Computed values

r2SCAN+rVV10 predicts that Nb replacing one Mo atom in an isolated Janus MoSSe monolayer of 2H type (remark: not checked against measurements) has a formation energy when neutral (from bcc Nb and bcc Mo) of -0.46 eV. r2SCAN predicts that an aluminum atom occupying a tin lattice site in tetragonal rutile SnO2 (charge -1, atom: O with 1 Al at 1.95 Å and 2 Sn at 2.04 to 2.06 Å, 2.0 Å from the defect) has a Bader charge of O (ground state) of -1.37 e and a change in the Bader charge of O (from the perfect crystal) of -0.08 e. transition-state theory on rev-vdW-DF2//r2SCAN+rVV10 gives the reaction MoCl5 → MoCl4* + Cl* at a full inhibitor layer of hexanethiol (bound by HexSH → C6H13S* + ½ H2; 5.6 per nm²), less one molecule per cell, on bare TiN(100) slab (at a gas pressure of 10 Pa, in a 1.78 nm² simulation cell) (remark: not checked against measurements; from a constrained structure, not a true saddle; other bonds change too; the inhibitors move aside, over an unknown barrier; the top may be a constrained point on the way into the layer; with estimated vibrations) a log10 of the reverse rate constant in s⁻¹ (400 °C) of -6.8. r2SCAN gives the Σ29 (520)[001] symmetric tilt grain boundary in CsCl-type RuAl (remark: not checked against measurements; a lower structure may exist) a grain boundary energy of 1.418 J/m² and an excess volume per area of 0.29 Å. scalar-relativistic r2SCAN predicts that the Lu–Bi pair (neutral atoms, isolated) (spin treatment: unrestricted, state: lowest found) has a net number of unpaired spins (0.45 Å apart) of 0.00, a net number of unpaired spins (0.5 Å apart) of 2, a net number of unpaired spins (0.6 Å apart) of 2, a net number of unpaired spins (0.7 Å apart) of 2, a net number of unpaired spins (0.8 Å apart) of 2 and a net number of unpaired spins (0.9 Å apart) of 2. DD-PBE0 on HSE06 geometries gives a boron atom occupying a silicon lattice site neighboring a carbon atom occupying an oxygen lattice site in low quartz (SiO2) (charge 0, spin 1/2, about C1 symmetry, nucleus: C with 1 O at 1.38 Å, 1 B at 1.55 Å and 1 Si at 1.85 Å, part of the defect and with the most spin) an isotropic ¹³C hyperfine coupling a of 93.6 MHz, an axial ¹³C hyperfine coupling b (A∥ = a + 2b) of 74.2 MHz and a net spin on the atom (in its Voronoi cell) of 0.761 electrons. r2SCAN+rVV10 gives HCl adsorbed on the fluorinated α-Al2O3(0001) surface with a bridging F density of 15.3 nm⁻² (molecularly adsorbed at 0.73 per nm²) (remark: not checked against measurements) an adsorption energy (negative if bound) of -0.15 eV. HSE06 predicts that YCI (C2/m) (r2SCAN structure, axes b < a < c) (remark: without dispersion, so weakly bound layers or chains may lie too far apart) has a mean Fermi velocity of 6.32 ×10⁵ m/s.